Tl2ZrCl4IBr (Cm) / HSE06 hybrid DFT (remark: doubtful: it includes the strain energy of another functional's geometry) / alloy formation enthalpy from the C2/m parent compounds Tl2ZrCl4Br2 and Tl2ZrCl4I2: 0.805 meV/atom